First-principles data

r2SCAN+rVV10 predicts that ClFGd [R3m, no. 160] has a density of 5.89 g/cm³, an energy above competing phases of 194 meV/atom and a cohesive energy of 5.17 eV/atom.